{"compound": "O4Rb4Ru", "space_group": "C2/m, no. 12", "system": "at the lattice parameters of Cs4RuO4", "method": "DFT (PBEsol)", "net magnetic moment μ [μB per atom]": 0.22}
{"compound": "Co4NbPt", "space_group": "F-43m, no. 216", "system": "(001) biaxial strain, ε = +3%", "method": "DFT (r2SCAN)", "net magnetic moment μ [μB per atom]": 1.11}
{"compound": "MgO12V5", "space_group": "C2, no. 5", "system": "ε_[100] = -1%, uniaxial", "method": "r2SCAN+rVV10", "net magnetic moment μ [μB per atom]": 0.17}
{"compound": "Fe2Ni7", "space_group": "P-62m", "method": "DFT (r2SCAN)", "net magnetic moment μ [μB per atom]": 1.16}
{"compound": "CaCoS6Sr2", "space_group": "P21/c, no. 14", "system": "FM", "method": "HSEsol", "net magnetic moment μ [μB per atom]": 0.10}
{"compound": "F6ReSr", "space_group": "R-3m, no. 166", "method": "DD-RSH-CAM", "net magnetic moment μ [μB per atom]": 0.38}
{"compound": "Cs2F2I4Mn", "space_group": "I4/mmm, no. 139", "method": "DFT (r2SCAN)", "net magnetic moment μ [μB per atom]": 0.34}
{"compound": "vanadium monoselenide", "space_group": "P63/mmc, no. 194", "system": "(10-10) biaxial strain, ε = -2.4%", "method": "DFT (r2SCAN)", "remark": "not the ground state", "net magnetic moment μ [μB per atom]": 1.48}
{"compound": "PPtTb", "space_group": "F-43m, no. 216", "method": "BEEF-vdW", "net magnetic moment μ [μB per atom]": 1.98}
{"compound": "Hf4CrFe3", "space_group": "P4/mmm", "method": "DFT (LDA)", "net magnetic moment μ [μB per atom]": 0.14}
{"compound": "Ba2CuO6U", "space_group": "I4/m, no. 87", "method": "hybrid DFT (HSE06)", "net magnetic moment μ [μB per atom]": 0.10}
{"compound": "S2Se2VZr", "space_group": "P-6m2, no. 187", "method": "HSEsol", "net magnetic moment μ [μB per atom]": 0.18}
{"compound": "CGaMnTa", "space_group": "P-6m2, no. 187", "method": "TASK", "net magnetic moment μ [μB per atom]": 0.68}
{"compound": "FeIn4", "space_group": "Im-3m", "method": "hybrid DFT (HSE06)", "net magnetic moment μ [μB per atom]": 0.58}
{"compound": "cubic Laves phase Fe2Hf", "method": "v2-sregTM", "net magnetic moment μ [μB per atom]": 1.13, "experiment": "saturation moment per atom 0.973 μB (MgCu2 type)"}
{"compound": "Hg2Mn2SeTe3", "space_group": "Cm, no. 8", "method": "DFT (r2SCAN)", "net magnetic moment μ [μB per atom]": 1.25}